Calculated properties

Q: What does r2SCAN+rVV10 give for one Xe atom in organosilica glass (SiCOH) with equimolar CH3 and Si (model composition Si22C22O33H66) (bottleneck of one cell, d(center–nearest atom) = 1.88 Å in the unperturbed host, guest–host d_min = 2.90 Å for Xe···H) (remark: not checked against measurements; the glass is a bond-switching model; what the saddle joins is unconfirmed; the barrier is only a lower bound for its path; one of the path's saddles is unconfirmed, so the barrier may be too low)?
A: The overall permeation barrier along the optimal minimum-energy path (MEP) through the glass, referenced to the isolated gas species is 0.45 eV, the Ea for diffusion (highest transition state on the easiest route through the glass vs. the most stable site) is 0.60 eV and the zero-point energy correction to the permeation barrier is 0.01 eV.

Task: estimate the rev-vdW-DF2 on r2SCAN+rVV10 geometries result for one CH4 molecule in glassy phosphosilicate network of composition Si32P4O74 with 0.125 P atoms per Si (at the bottleneck of one simulation cell, within a ring of 7 Si, 2 P and 9 O, centered 1.8 Å from the nearest atom of the unperturbed glass, shortest contact H···O 2.02 Å) (remark: not checked against measurements; the glass is a bond-switching model).
Answer: overall permeation barrier along the optimal minimum-energy path (MEP) through the glass, referenced to the isolated gas species 1.69 eV and Ea for diffusion (highest transition state on the easiest route through the glass vs. the most stable site) 1.96 eV

Task: estimate the PBE0-D3(BJ) on r2SCAN+rVV10 geometries result for one CO2 molecule in low-density amorphous SiO2 (remark: not checked against measurements; the glass is a bond-switching model; in some cells what the saddle joins is unconfirmed, or a lower path may be missing, or the top is approximate, as no saddle converged, or one of the path's saddles is unconfirmed, so the barrier may be too low).
Answer: median activation energy of permeability for 5 model cells (peak of the lowest-barrier path across the glass, gas-phase reference) -0.21 eV and median migration energy Em of 5 model cells (deepest site to the peak of the lowest-barrier path across the glass) 0.21 eV

Task: estimate the PBE0-D3(BJ) on r2SCAN+rVV10 geometries result for one Ne atom in organosilicate glass (SiCOH) with CH2 as a quarter of its bridges (modelled as Si32C16O48H32) (at one cell's bottleneck, centred 1.85 Å from the nearest atom of the undisturbed glass, closest contact Ne to H 2.07 Å) (remark: not checked against measurements; the glass is a bond-switching model).
Answer: overall permeation barrier along the optimal minimum-energy path (MEP) through the glass, referenced to the isolated gas species 0.11 eV and Ea for diffusion (highest transition state on the easiest route through the glass vs. the most stable site) 0.15 eV

Q: What does r2SCAN on r2SCAN+rVV10 geometries give for one He atom in non-crystalline Ta2O5 (remark: not checked against measurements; a learned potential made the glass; in some cells the barrier is only a lower bound for its path)?
A: The median activation energy of permeability for 5 model cells (peak of the lowest-barrier path across the glass, gas-phase reference) is 0.87 eV and the median migration energy Em of 5 model cells (deepest site to the peak of the lowest-barrier path across the glass) is 0.82 eV.

Task: estimate the r2SCAN on r2SCAN+rVV10 geometries result for one N2 molecule in amorphous SiO2 with one OH group per six Si atoms (Si36O75H6 model) (bottleneck of one cell, d(center–nearest atom) = 2.33 Å in the unperturbed host, guest–host d_min = 2.66 Å for N···O) (remark: not checked against measurements; the glass is a bond-switching model).
Answer: overall permeation barrier along the optimal minimum-energy path (MEP) through the glass, referenced to the isolated gas species 0.55 eV and Ea for diffusion (highest transition state on the easiest route through the glass vs. the most stable site) 0.64 eV

Task: estimate the PBE0-D3(BJ) on r2SCAN+rVV10 geometries result for one Kr atom in borophosphosilicate glass (BPSG) with 3 B and 2 P atoms per 14 Si atoms (Si28B6P4O75 cell) (at the bottleneck of one simulation cell, within a ring of 5 Si, 2 B and 7 O, centered 2.01 Å from the nearest atom of the unperturbed glass, shortest contact Kr···O 2.63 Å) (remark: not checked against measurements; the glass is a bond-switching model; bonds of the glass change; counted from a lower form of the glass).
Answer: overall permeation barrier along the optimal minimum-energy path (MEP) through the glass, referenced to the isolated gas species 2.21 eV and Ea for diffusion (highest transition state on the easiest route through the glass vs. the most stable site) 2.40 eV

Task: estimate the rev-vdW-DF2 on r2SCAN+rVV10 geometries result for one H2 molecule in amorphous SiCN:H dielectric whose H atomic fraction is 39% (represented by Si36N22C28H54) (closest guest–host pair H···H at 2.22 Å, in one cell's bottleneck centred 2.03 Å from the nearest atom of the glass without the guest) (remark: not checked against measurements; the glass is a bond-switching model).
Answer: overall permeation barrier along the optimal minimum-energy path (MEP) through the glass, referenced to the isolated gas species 0.05 eV and Ea for diffusion (highest transition state on the easiest route through the glass vs. the most stable site) 0.19 eV

Task: estimate the rev-vdW-DF2 on r2SCAN+rVV10 geometries result for one HCl molecule in silicon oxycarbide (amorphous, 9 at% C, 0 at% H, model formula Si42C10O64) (remark: not checked against measurements; the glass is a bond-switching model; for the intact gas, which may also react with the glass; in some cells the top is approximate, as no saddle converged).
Answer: median activation energy of permeability for 5 model cells (peak of the lowest-barrier path across the glass, gas-phase reference) 0.75 eV and median migration energy Em of 5 model cells (deepest site to the peak of the lowest-barrier path across the glass) 1.26 eV

Q: What does rev-vdW-DF2 on r2SCAN+rVV10 geometries give for one H2 molecule in porous organosilicate glass (SiCOH) with two methyl groups to three Si (modelled as Si27C18O45H54) (at one cell's bottleneck, centred 2.85 Å from the nearest atom of the undisturbed glass, closest contact H to H 2.73 Å) (remark: not checked against measurements; the glass is a bond-switching model; the gas only turns or shifts at the saddle; a lower path may be missing; the top is approximate, as no saddle converged)?
A: The overall permeation barrier along the optimal minimum-energy path (MEP) through the glass, referenced to the isolated gas species is -0.06 eV and the Ea for diffusion (highest transition state on the easiest route through the glass vs. the most stable site) is 0.05 eV.

Task: estimate the r2SCAN+rVV10 result for one NH3 molecule in Si28B24N54C8H10 model of amorphous SiBCN with 8 at.% hydrogen (at one cell's bottleneck, in a ring of 6 Si, 3 B, 2 C and 7 N atoms, centred 1.44 Å from the nearest atom of the undisturbed glass, closest contact N to H 1.99 Å) (remark: not checked against measurements; the glass is a bond-switching model; for the intact gas, which may also react with the glass).
Answer: overall permeation barrier along the optimal minimum-energy path (MEP) through the glass, referenced to the isolated gas species 0.60 eV and zero-point energy correction to the permeation barrier 0.11 eV

Q: What does r2SCAN on r2SCAN+rVV10 geometries give for one He atom in amorphous SiN:H network in which H makes up 20% of the atoms (Si44N62H26 cell) (at the bottleneck of one cell, in a ring of 10 Si and 10 N atoms, centered 1.69 Å from the nearest atom of the unperturbed glass, shortest contact He–H 1.94 Å) (remark: not checked against measurements; the glass is a bond-switching model)?
A: The overall permeation barrier along the optimal minimum-energy path (MEP) through the glass, referenced to the isolated gas species is 0.37 eV and the Ea for diffusion (highest transition state on the easiest route through the glass vs. the most stable site) is 0.38 eV.

Task: estimate the r2SCAN on r2SCAN+rVV10 geometries result for one Xe atom in hydrogenated amorphous silicon carbide (SiC:H) with 42% H (modelled as Si40C44H60) (at one cell's bottleneck, centred 1.04 Å from the nearest atom of the undisturbed glass, closest contact Xe to H 2.36 Å) (remark: not checked against measurements; the glass is a bond-switching model; the top is approximate, as no saddle converged).
Answer: overall permeation barrier along the optimal minimum-energy path (MEP) through the glass, referenced to the isolated gas species 4.77 eV and Ea for diffusion (highest transition state on the easiest route through the glass vs. the most stable site) 3.66 eV

Task: estimate the r2SCAN on r2SCAN+rVV10 geometries result for one HF molecule in amorphous Si4O5N2 (at one cell's bottleneck, in a ring of 8 Si, 3 N and 5 O atoms, centred 1.91 Å from the nearest atom of the undisturbed glass, closest contact H to O 1.80 Å) (remark: not checked against measurements; a learned potential made the glass; for the intact gas, which may also react with the glass).
Answer: overall permeation barrier along the optimal minimum-energy path (MEP) through the glass, referenced to the isolated gas species 0.75 eV and Ea for diffusion (highest transition state on the easiest route through the glass vs. the most stable site) 1.12 eV

Task: estimate the rev-vdW-DF2 on r2SCAN+rVV10 geometries result for one H2 molecule in non-crystalline Ga2O3 (bottleneck of one cell, ring = 5 Ga + 5 O, d(bottleneck center–nearest atom) = 1.58 Å in the unperturbed host, guest–host d_min = 1.95 Å for H···O) (remark: not checked against measurements; a learned potential made the glass; bonds of the glass change; for the intact gas, which may also react with the glass).
Answer: overall permeation barrier along the optimal minimum-energy path (MEP) through the glass, referenced to the isolated gas species 2.01 eV and Ea for diffusion (highest transition state on the easiest route through the glass vs. the most stable site) 2.08 eV

Task: estimate the rev-vdW-DF2 on r2SCAN+rVV10 geometries result for one He atom in amorphous AlN (at one cell's bottleneck, in a ring of 4 Al and 4 N atoms, centred 1.82 Å from the nearest atom of the undisturbed glass, closest contact He to Al 1.96 Å) (remark: not checked against measurements; a learned potential made the glass).
Answer: overall permeation barrier along the optimal minimum-energy path (MEP) through the glass, referenced to the isolated gas species 2.45 eV and Ea for diffusion (highest transition state on the easiest route through the glass vs. the most stable site) 1.76 eV